First-principles data

compound & case & theory & remark & potential energy (relative to the slab at rest and the projectile far away) [eV] \\
\hline
reconstructed β-Si$_3$N$_4$(0001) surface, free of adsorbates & one impact of a neutral 50 eV Ar atom, tilted 55° from normal incidence, impact parameter 0.82 Å relative to N 0.5 Å under the top and 1.53 Å relative to Si 1.9 Å under the top, 0 K, at the instant of greatest force acting on the projectile & r2SCAN meta-GGA & not checked against measurements; one trajectory, not a mean & 26.63 \\
bare monoclinic HfO2(-111) & one impact of a neutral 50 eV Ar atom, incident at 30° from the normal, on a line that passes 1.97 Å from O 1.0 Å below the top and 0.48 Å from Hf 1.5 Å below the top, slab at 0 K, at the moment of the greatest force on the projectile & RPBE on r2SCAN geometries & not checked against measurements; one trajectory, not a mean & 35.90 \\
initially bare Si(100), with buckled dimers (p(2×2)), after adding 10.2 Cl per nm² & one impact of a neutral 25 eV Kr atom, incident along the normal, aimed at a point 0.1 Å from the highest Si atom, on a line that passes 1.85 Å from Cl 1.0 Å above the top and 0.10 Å from Si at the top, slab at 0 K, at the moment of the greatest force on the projectile & r2SCAN+rVV10 on r2SCAN geometries & not checked against measurements; one trajectory, not a mean & 11.89 \\
F-bearing amorphous Al$_2$O$_3$, rearranged & one impact of a neutral 15 eV Ar atom, impinging normally, impact parameters 1.32 Å (F, 0.7 Å above the top) and 1.45 Å (Al, 0.5 Å below the top), slab 0 K, at the peak-force instant for the projectile & r2SCAN meta-GGA & not checked against measurements; one trajectory, not a mean; a learned potential made the glass & 5.45 \\